Relaxed structures from a DFT study of these cases:
- atomic O on the Ru(10-11) surface; 1.5 O atoms/nm²
- subsurface interstitial O under the Ru(10-11) surface; 1.5 O atoms/nm²
- inward diffusion of O at the Ru(10-11) surface; 1.5 O atoms/nm²
- outward diffusion of O at the Ru(10-11) surface; 1.5 O atoms/nm²
- the transition state for diffusion of O into the Ru(10-11) surface; 1.5 O atoms/nm²

They can include metastable forms, forms that only their symmetry keeps from distorting, and reference structures, such as a clean host or a free molecule. Many lattices were held, and may come from another functional. Learned potentials proposed many of the starting structures, and made any amorphous part.

A slab (1 O and 60 Ru atoms), relaxed in rev-vdW-DF2 with the first 20 atoms held:
61
Lattice="8.3445 0 0 -2.6488 7.9129 0 0 0 24.1" pbc="T T F"
Ru 7.756 1.501 5.5
Ru 5.557 3.083 5.5
Ru 3.358 4.666 5.5
Ru 1.16 6.248 5.5
Ru -1.039 7.831 5.5
Ru 4.023 0.952 5.843
Ru 1.825 2.535 5.843
Ru -0.374 4.117 5.843
Ru 5.772 5.7 5.843
Ru 3.573 7.283 5.843
Ru 5.997 1.376 7.556
Ru 3.798 2.958 7.556
Ru 1.6 4.541 7.556
Ru -0.599 6.123 7.556
Ru 5.547 7.706 7.556
Ru 2.264 0.827 7.899
Ru 0.066 2.41 7.899
Ru 6.212 3.992 7.899
Ru 4.013 5.575 7.899
Ru 1.814 7.158 7.899
Ru 4.239 1.25 9.617
Ru 2.039 2.834 9.62
Ru -0.159 4.417 9.62
Ru 5.985 5.999 9.616
Ru 3.786 7.579 9.62
Ru 0.502 0.704 9.963
Ru 6.653 2.282 9.963
Ru 4.454 3.867 9.959
Ru 2.254 5.451 9.96
Ru 0.053 7.034 9.959
Ru 2.474 1.124 11.663
Ru 0.279 2.707 11.676
Ru 6.426 4.286 11.663
Ru 4.226 5.873 11.666
Ru 2.027 7.453 11.666
Ru 7.093 0.581 12.019
Ru 4.898 2.158 12.009
Ru 2.692 3.743 12.018
Ru 0.495 5.324 12.017
Ru -1.707 6.913 12.009
Ru 0.726 0.993 13.763
Ru 6.857 2.587 13.764
Ru 4.659 4.152 13.754
Ru 2.464 5.743 13.757
Ru 0.259 7.319 13.753
Ru 5.334 0.443 14.09
Ru 3.14 2.018 14.056
Ru 0.924 3.603 14.068
Ru -1.282 5.201 14.056
Ru 4.871 6.782 14.09
Ru 5.068 2.475 15.741
Ru 2.917 4.053 15.731
Ru 0.717 5.635 15.73
Ru -1.462 7.175 15.74
Ru 7.326 0.904 15.782
Ru 3.553 0.33 16.021
Ru 5.329 5.057 16.022
Ru 3.113 6.647 16.024
Ru 1.368 1.897 16.095
Ru -0.836 3.483 16.096
O -0.235 1.993 17.311

A slab (1 O and 60 Ru atoms), relaxed in rev-vdW-DF2 with the first 20 atoms held:
61
Lattice="8.3445 0 0 -2.6488 7.9129 0 0 0 24.1" pbc="T T F"
Ru 7.756 1.501 5.5
Ru 5.557 3.083 5.5
Ru 3.358 4.666 5.5
Ru 1.16 6.248 5.5
Ru -1.039 7.831 5.5
Ru 4.023 0.952 5.843
Ru 1.825 2.535 5.843
Ru -0.374 4.117 5.843
Ru 5.772 5.7 5.843
Ru 3.573 7.283 5.843
Ru 5.997 1.376 7.556
Ru 3.798 2.958 7.556
Ru 1.6 4.541 7.556
Ru -0.599 6.123 7.556
Ru 5.547 7.706 7.556
Ru 2.264 0.827 7.899
Ru 0.066 2.41 7.899
Ru 6.212 3.992 7.899
Ru 4.013 5.575 7.899
Ru 1.814 7.158 7.899
Ru 4.237 1.252 9.618
Ru 2.041 2.833 9.623
Ru -0.16 4.417 9.623
Ru 5.988 5.998 9.618
Ru 3.786 7.578 9.616
Ru 0.505 0.705 9.959
Ru 6.654 2.285 9.959
Ru 4.455 3.87 9.96
Ru 2.252 5.446 9.96
Ru 0.057 7.035 9.96
Ru 2.481 1.124 11.661
Ru 0.276 2.701 11.663
Ru 6.425 4.291 11.661
Ru 4.226 5.872 11.67
Ru 2.029 7.453 11.669
Ru 7.087 0.571 12.007
Ru 4.899 2.162 12.015
Ru 2.696 3.747 12.022
Ru 0.499 5.329 12.022
Ru -1.702 6.914 12.015
Ru 0.719 0.991 13.762
Ru 6.858 2.578 13.762
Ru 4.656 4.155 13.76
Ru 2.471 5.75 13.766
Ru 0.264 7.316 13.758
Ru 0.924 3.601 14.041
Ru 5.317 0.444 14.077
Ru 3.124 2.012 14.079
Ru -1.28 5.182 14.079
Ru 4.88 6.765 14.076
Ru 7.307 0.878 15.72
Ru 5.131 2.472 15.746
Ru -1.482 7.231 15.746
Ru 2.922 4.068 15.786
Ru 0.733 5.644 15.785
Ru 3.56 0.309 16.03
Ru 5.312 5.055 16.03
Ru 3.145 6.686 16.044
Ru 1.424 1.903 16.068
Ru -0.843 3.536 16.068
O 1.029 3.745 16.933

A slab (1 O and 60 Ru atoms), relaxed in rev-vdW-DF2 with the first 20 atoms held:
61
Lattice="8.3445 0 0 -2.6488 7.9129 0 0 0 24.1" pbc="T T F"
Ru 7.756 1.501 5.5
Ru 5.557 3.083 5.5
Ru 3.358 4.666 5.5
Ru 1.16 6.248 5.5
Ru -1.039 7.831 5.5
Ru 4.023 0.952 5.843
Ru 1.825 2.535 5.843
Ru -0.374 4.117 5.843
Ru 5.772 5.7 5.843
Ru 3.573 7.283 5.843
Ru 5.997 1.376 7.556
Ru 3.798 2.958 7.556
Ru 1.6 4.541 7.556
Ru -0.599 6.123 7.556
Ru 5.547 7.706 7.556
Ru 2.264 0.827 7.899
Ru 0.066 2.41 7.899
Ru 6.212 3.992 7.899
Ru 4.013 5.575 7.899
Ru 1.814 7.158 7.899
Ru 4.238 1.25 9.62
Ru 2.035 2.828 9.62
Ru -0.16 4.416 9.62
Ru 5.988 5.996 9.616
Ru 3.785 7.581 9.616
Ru 0.504 0.701 9.961
Ru 6.652 2.288 9.957
Ru 4.447 3.867 9.961
Ru 2.255 5.445 9.961
Ru 0.057 7.034 9.958
Ru 2.483 1.125 11.677
Ru 0.278 2.712 11.677
Ru 6.431 4.292 11.66
Ru 4.223 5.867 11.664
Ru 2.028 7.461 11.66
Ru 7.083 0.575 12.011
Ru 4.887 2.167 12.025
Ru 2.697 3.748 12.022
Ru 0.504 5.323 12.025
Ru -1.703 6.9 12.011
Ru 0.682 0.948 13.695
Ru 6.863 2.557 13.763
Ru 4.698 4.173 13.765
Ru 2.465 5.78 13.765
Ru 0.245 7.32 13.763
Ru 5.289 0.464 14.07
Ru 3.114 2.014 14.094
Ru 0.921 3.593 14.093
Ru -1.239 5.163 14.069
Ru 4.875 6.773 14.059
O 1.896 2.636 15.68
Ru 7.357 0.888 15.759
Ru 5.136 2.469 15.771
Ru 3.063 4.256 15.79
Ru 0.71 5.655 15.771
Ru -1.494 7.259 15.759
Ru 5.414 5.102 16.041
Ru 3.119 6.753 16.041
Ru 3.579 0.302 16.061
Ru -0.851 3.49 16.061
Ru 1.075 1.494 16.959

A slab (1 O and 60 Ru atoms), relaxed in rev-vdW-DF2 with the first 20 atoms held:
61
Lattice="8.3445 0 0 -2.6488 7.9129 0 0 0 24.1" pbc="T T F"
Ru 7.756 1.501 5.5
Ru 5.557 3.083 5.5
Ru 3.358 4.666 5.5
Ru 1.16 6.248 5.5
Ru -1.039 7.831 5.5
Ru 4.023 0.952 5.843
Ru 1.825 2.535 5.843
Ru -0.374 4.117 5.843
Ru 5.772 5.7 5.843
Ru 3.573 7.283 5.843
Ru 5.997 1.376 7.556
Ru 3.798 2.958 7.556
Ru 1.6 4.541 7.556
Ru -0.599 6.123 7.556
Ru 5.547 7.706 7.556
Ru 2.264 0.827 7.899
Ru 0.066 2.41 7.899
Ru 6.212 3.992 7.899
Ru 4.013 5.575 7.899
Ru 1.814 7.158 7.899
Ru 4.241 1.25 9.621
Ru 2.038 2.836 9.622
Ru -0.16 4.415 9.612
Ru 5.982 5.992 9.613
Ru 3.787 7.581 9.612
Ru 0.508 0.701 9.961
Ru 6.654 2.284 9.962
Ru 4.455 3.871 9.964
Ru 2.253 5.453 9.962
Ru 0.053 7.034 9.961
Ru 2.485 1.135 11.662
Ru 0.282 2.696 11.683
Ru 6.427 4.285 11.671
Ru 4.223 5.873 11.671
Ru 2.016 7.454 11.684
Ru 7.076 0.581 11.998
Ru 4.897 2.165 12.028
Ru 2.696 3.748 12.028
Ru 0.504 5.312 11.998
Ru -1.703 6.909 11.974
Ru 0.684 1.041 13.729
Ru 0.32 7.31 13.729
Ru 6.877 2.57 13.77
Ru 4.649 4.14 13.769
Ru 2.452 5.755 13.77
Ru 5.341 0.434 14.086
Ru 3.126 2.023 14.102
Ru 0.915 3.62 14.086
Ru -1.273 5.159 14.085
Ru 4.847 6.76 14.084
O -1.545 7.129 14.766
Ru 7.288 0.907 15.819
Ru 5.121 2.463 15.756
Ru 2.909 4.056 15.756
Ru 0.745 5.615 15.819
Ru 3.524 0.306 16.055
Ru 1.369 1.859 16.056
Ru -0.828 3.484 16.064
Ru 5.315 5.065 16.069
Ru 3.115 6.652 16.065
Ru -1.456 7.252 16.661

A slab (1 O and 60 Ru atoms), relaxed in rev-vdW-DF2 with the first 20 atoms held:
61
Lattice="8.3445 0 0 -2.6488 7.9129 0 0 0 24.1" pbc="T T F"
Ru 7.756 1.501 5.5
Ru 5.557 3.083 5.5
Ru 3.358 4.666 5.5
Ru 1.16 6.248 5.5
Ru -1.039 7.831 5.5
Ru 4.023 0.952 5.843
Ru 1.825 2.535 5.843
Ru -0.374 4.117 5.843
Ru 5.772 5.7 5.843
Ru 3.573 7.283 5.843
Ru 5.997 1.376 7.556
Ru 3.798 2.958 7.556
Ru 1.6 4.541 7.556
Ru -0.599 6.123 7.556
Ru 5.547 7.706 7.556
Ru 2.264 0.827 7.899
Ru 0.066 2.41 7.899
Ru 6.212 3.992 7.899
Ru 4.013 5.575 7.899
Ru 1.814 7.158 7.899
Ru 4.229 1.24 9.625
Ru 2.046 2.821 9.633
Ru -0.155 4.422 9.63
Ru 5.973 6 9.633
Ru 3.781 7.569 9.626
Ru 2.277 5.391 9.921
Ru -0.007 7.036 9.92
Ru 0.502 0.707 9.965
Ru 6.661 2.298 9.971
Ru 4.458 3.865 9.965
Ru 1.868 7.232 11.535
Ru 2.484 1.131 11.684
Ru 0.318 2.734 11.682
Ru 6.44 4.334 11.683
Ru 4.232 5.878 11.684
Ru 7.305 0.628 12.043
Ru 4.874 2.377 12.042
Ru 2.702 3.759 12.059
Ru 0.469 5.287 12.066
Ru -1.689 6.921 12.059
O 5.451 0.615 12.546
Ru 0.776 1.024 13.838
Ru 6.906 2.636 13.842
Ru 4.674 4.224 13.837
Ru 2.467 5.765 13.818
Ru 0.289 7.333 13.818
Ru 3.165 2.047 14.148
Ru 0.952 3.627 14.111
Ru -1.258 5.218 14.11
Ru 4.887 6.815 14.148
Ru 5.366 0.496 14.463
Ru 2.939 4.094 15.797
Ru 0.754 5.681 15.798
Ru -1.444 7.25 15.797
Ru 7.405 0.936 15.879
Ru 5.136 2.569 15.878
Ru 1.419 1.952 16.112
Ru -0.792 3.535 16.101
Ru 5.351 5.128 16.112
Ru 3.543 0.358 16.155
Ru 3.165 6.635 16.155

A slab (1 O and 60 Ru atoms), relaxed in rev-vdW-DF2 with the first 20 atoms held:
61
Lattice="8.3445 0 0 -2.6488 7.9129 0 0 0 24.1" pbc="T T F"
Ru 7.756 1.501 5.5
Ru 5.557 3.083 5.5
Ru 3.358 4.666 5.5
Ru 1.16 6.248 5.5
Ru -1.039 7.831 5.5
Ru 4.023 0.952 5.843
Ru 1.825 2.535 5.843
Ru -0.374 4.117 5.843
Ru 5.772 5.7 5.843
Ru 3.573 7.283 5.843
Ru 5.997 1.376 7.556
Ru 3.798 2.958 7.556
Ru 1.6 4.541 7.556
Ru -0.599 6.123 7.556
Ru 5.547 7.706 7.556
Ru 2.264 0.827 7.899
Ru 0.066 2.41 7.899
Ru 6.212 3.992 7.899
Ru 4.013 5.575 7.899
Ru 1.814 7.158 7.899
Ru 4.243 1.245 9.628
Ru 2.042 2.825 9.594
Ru -0.168 4.415 9.593
Ru 5.979 6.001 9.628
Ru 3.79 7.583 9.637
Ru 4.452 3.884 9.949
Ru 0.072 7.037 9.95
Ru 0.509 0.711 9.973
Ru 6.657 2.291 9.974
Ru 2.26 5.458 9.972
Ru 2.49 1.087 11.691
Ru 0.273 2.698 11.683
Ru 6.386 4.289 11.69
Ru 4.24 5.891 11.709
Ru 2.042 7.472 11.709
Ru 2.795 3.614 11.9
Ru 0.341 5.38 11.899
Ru 4.903 2.157 12.05
Ru 7.108 0.599 12.057
Ru -1.708 6.917 12.05
O 1.722 4.712 13.046
Ru 0.756 0.997 13.799
Ru 6.853 2.614 13.798
Ru 4.691 4.207 13.824
Ru 0.304 7.365 13.824
Ru 2.671 6.028 14.011
Ru 5.337 0.577 14.13
Ru 3.133 2.07 14.141
Ru -1.227 5.209 14.14
Ru 5.001 6.826 14.131
Ru 0.852 3.499 14.266
Ru 7.342 0.923 15.807
Ru 5.132 2.528 15.82
Ru 2.981 4.147 15.844
Ru 0.789 5.723 15.845
Ru -1.427 7.25 15.82
Ru 3.599 0.379 16.119
Ru 1.409 1.921 16.114
Ru -0.822 3.526 16.113
Ru 5.367 5.112 16.119
Ru 3.203 6.765 16.257

A slab (1 O and 60 Ru atoms), relaxed in rev-vdW-DF2 with the first 20 atoms held:
61
Lattice="8.3445 0 0 -2.6488 7.9129 0 0 0 24.1" pbc="T T F"
Ru 7.756 1.501 5.5
Ru 5.557 3.083 5.5
Ru 3.358 4.666 5.5
Ru 1.16 6.248 5.5
Ru -1.039 7.831 5.5
Ru 4.023 0.952 5.843
Ru 1.825 2.535 5.843
Ru -0.374 4.117 5.843
Ru 5.772 5.7 5.843
Ru 3.573 7.283 5.843
Ru 5.997 1.376 7.556
Ru 3.798 2.958 7.556
Ru 1.6 4.541 7.556
Ru -0.599 6.123 7.556
Ru 5.547 7.706 7.556
Ru 2.264 0.827 7.899
Ru 0.066 2.41 7.899
Ru 6.212 3.992 7.899
Ru 4.013 5.575 7.899
Ru 1.814 7.158 7.899
Ru 4.236 1.248 9.629
Ru 2.038 2.83 9.629
Ru -0.158 4.412 9.626
Ru 5.999 6.015 9.607
Ru 3.783 7.581 9.626
Ru 6.667 2.263 9.946
Ru 4.45 3.864 9.887
Ru 2.228 5.458 9.946
Ru 0.511 0.701 9.979
Ru 0.052 7.037 9.978
Ru 6.597 4.25 11.639
Ru 4.134 6.023 11.639
Ru 2.467 1.107 11.704
Ru 0.284 2.705 11.686
Ru 2.024 7.457 11.687
Ru -1.708 6.901 12.044
Ru 7.079 0.601 12.052
Ru 4.905 2.091 12.054
Ru 2.626 3.732 12.054
Ru 0.522 5.321 12.051
O 4.702 4.214 12.204
Ru 0.7 0.982 13.794
Ru 0.259 7.306 13.795
Ru 6.859 2.564 13.862
Ru 2.454 5.734 13.862
Ru 5.311 0.431 14.134
Ru 0.922 3.591 14.134
Ru 4.623 4.103 14.136
Ru -1.287 5.174 14.143
Ru 4.867 6.752 14.143
Ru 3.094 1.98 14.163
Ru 7.318 0.86 15.798
Ru 0.692 5.63 15.799
Ru -1.479 7.219 15.789
Ru 5.128 2.413 15.889
Ru 2.861 4.046 15.89
Ru 3.551 0.284 16.092
Ru 1.341 1.875 16.091
Ru -0.82 3.476 16.13
Ru 3.109 6.654 16.129
Ru 5.351 5.114 16.208

A slab (1 O and 60 Ru atoms), relaxed in rev-vdW-DF2 with the first 20 atoms held:
61
Lattice="8.3445 0 0 -2.6488 7.9129 0 0 0 24.1" pbc="T T F"
Ru 7.756 1.501 5.5
Ru 5.557 3.083 5.5
Ru 3.358 4.666 5.5
Ru 1.16 6.248 5.5
Ru -1.039 7.831 5.5
Ru 4.023 0.952 5.843
Ru 1.825 2.535 5.843
Ru -0.374 4.117 5.843
Ru 5.772 5.7 5.843
Ru 3.573 7.283 5.843
Ru 5.997 1.376 7.556
Ru 3.798 2.958 7.556
Ru 1.6 4.541 7.556
Ru -0.599 6.123 7.556
Ru 5.547 7.706 7.556
Ru 2.264 0.827 7.899
Ru 0.066 2.41 7.899
Ru 6.212 3.992 7.899
Ru 4.013 5.575 7.899
Ru 1.814 7.158 7.899
Ru 5.986 5.997 9.441
Ru 4.254 1.263 9.644
Ru 2.046 2.852 9.644
Ru -0.157 4.423 9.64
Ru 3.794 7.585 9.64
Ru 0.535 0.727 9.99
Ru 6.677 2.265 9.967
Ru 4.447 3.86 9.979
Ru 2.228 5.469 9.967
Ru 0.07 7.069 9.991
O 5.9 5.879 11.355
Ru 2.55 1.223 11.69
Ru 0.313 2.735 11.703
Ru 6.497 4.1 11.737
Ru 4.024 5.88 11.737
Ru 2.044 7.495 11.703
Ru 7.123 0.622 12.078
Ru 4.914 2.164 12.078
Ru 2.69 3.764 12.078
Ru 0.527 5.37 12.077
Ru -1.487 7.208 12.273
Ru 6.896 2.633 13.844
Ru 4.704 4.217 13.821
Ru 2.506 5.793 13.844
Ru 0.736 1.124 13.9
Ru 0.382 7.386 13.9
Ru 3.165 2.08 14.145
Ru 5.386 0.488 14.156
Ru 0.951 3.68 14.155
Ru -1.212 5.261 14.171
Ru 4.924 6.851 14.172
Ru 5.159 2.538 15.813
Ru 2.967 4.116 15.812
Ru -1.426 7.292 15.849
Ru 7.361 0.952 15.855
Ru 0.765 5.701 15.854
Ru 3.627 0.393 16.144
Ru 1.418 1.982 16.144
Ru -0.795 3.546 16.118
Ru 5.354 5.121 16.1
Ru 3.165 6.703 16.118

A slab (1 O and 60 Ru atoms), relaxed in rev-vdW-DF2 with the first 20 atoms held:
61
Lattice="8.3445 0 0 -2.6488 7.9129 0 0 0 24.1" pbc="T T F"
Ru 7.756 1.501 5.5
Ru 5.557 3.083 5.5
Ru 3.358 4.666 5.5
Ru 1.16 6.248 5.5
Ru -1.039 7.831 5.5
Ru 4.023 0.952 5.843
Ru 1.825 2.535 5.843
Ru -0.374 4.117 5.843
Ru 5.772 5.7 5.843
Ru 3.573 7.283 5.843
Ru 5.997 1.376 7.556
Ru 3.798 2.958 7.556
Ru 1.6 4.541 7.556
Ru -0.599 6.123 7.556
Ru 5.547 7.706 7.556
Ru 2.264 0.827 7.899
Ru 0.066 2.41 7.899
Ru 6.212 3.992 7.899
Ru 4.013 5.575 7.899
Ru 1.814 7.158 7.899
Ru 4.238 1.249 9.623
Ru 2.038 2.833 9.623
Ru -0.158 4.413 9.62
Ru 5.981 5.992 9.619
Ru 3.785 7.582 9.62
Ru 0.511 0.703 9.964
Ru 6.649 2.287 9.953
Ru 4.445 3.857 9.953
Ru 2.256 5.449 9.953
Ru 0.055 7.037 9.964
Ru 2.475 1.12 11.681
Ru 0.279 2.7 11.662
Ru 6.424 4.291 11.653
Ru 4.228 5.871 11.653
Ru 2.021 7.452 11.662
Ru 7.107 0.572 12.017
Ru 4.887 2.175 12.024
Ru 2.708 3.742 12.023
Ru 0.484 5.339 12.018
Ru -1.695 6.92 12.024
Ru 0.725 1.021 13.82
Ru 6.856 2.557 13.755
Ru 4.658 4.155 13.775
Ru 2.446 5.731 13.755
Ru 0.286 7.344 13.82
Ru -1.224 5.123 14.001
Ru 4.794 6.797 14.001
Ru 5.344 0.415 14.063
Ru 3.13 2.033 14.078
Ru 0.894 3.619 14.064
O 6.092 6.147 15.365
Ru 7.291 0.902 15.769
Ru 5.132 2.457 15.764
Ru 2.896 4.065 15.765
Ru 0.737 5.622 15.769
Ru -0.826 3.479 16.036
Ru 3.108 6.654 16.036
Ru 3.754 0.382 16.102
Ru 1.365 2.101 16.103
Ru -1.207 7.6 16.057
Ru 5.141 4.827 16.365

A slab (1 O and 60 Ru atoms), relaxed in rev-vdW-DF2 with the first 20 atoms held:
61
Lattice="8.3445 0 0 -2.6488 7.9129 0 0 0 24.1" pbc="T T F"
Ru 7.756 1.501 5.5
Ru 5.557 3.083 5.5
Ru 3.358 4.666 5.5
Ru 1.16 6.248 5.5
Ru -1.039 7.831 5.5
Ru 4.023 0.952 5.843
Ru 1.825 2.535 5.843
Ru -0.374 4.117 5.843
Ru 5.772 5.7 5.843
Ru 3.573 7.283 5.843
Ru 5.997 1.376 7.556
Ru 3.798 2.958 7.556
Ru 1.6 4.541 7.556
Ru -0.599 6.123 7.556
Ru 5.547 7.706 7.556
Ru 2.264 0.827 7.899
Ru 0.066 2.41 7.899
Ru 6.212 3.992 7.899
Ru 4.013 5.575 7.899
Ru 1.814 7.158 7.899
Ru 4.237 1.247 9.629
Ru 2.041 2.83 9.626
Ru -0.148 4.432 9.607
Ru 5.982 5.999 9.626
Ru 3.785 7.578 9.63
Ru 0.522 0.68 9.946
Ru 6.649 2.281 9.887
Ru 4.427 3.876 9.945
Ru 2.25 5.453 9.979
Ru 0.061 7.03 9.979
Ru 0.448 2.664 11.639
Ru 6.332 4.436 11.638
Ru 2.483 1.121 11.687
Ru 4.223 5.875 11.687
Ru 2.016 7.438 11.704
Ru 0.49 5.317 12.043
Ru 7.1 0.509 12.053
Ru 4.826 2.147 12.052
Ru 2.718 3.737 12.051
Ru -1.715 6.928 12.05
O 6.903 2.633 12.219
Ru 2.457 5.722 13.795
Ru 0.25 7.31 13.795
Ru 0.711 0.979 13.862
Ru 4.652 4.149 13.861
Ru 3.118 2.005 14.133
Ru 6.819 2.519 14.147
Ru 0.911 3.589 14.143
Ru -1.281 5.167 14.143
Ru 4.86 6.758 14.134
Ru 5.294 0.397 14.161
Ru 2.891 4.046 15.797
Ru 0.718 5.631 15.788
Ru -1.476 7.189 15.796
Ru 7.326 0.822 15.892
Ru 5.049 2.46 15.891
Ru 3.54 0.288 16.093
Ru 1.376 1.894 16.131
Ru 5.308 5.07 16.13
Ru 3.098 6.612 16.093
Ru -0.796 3.533 16.214
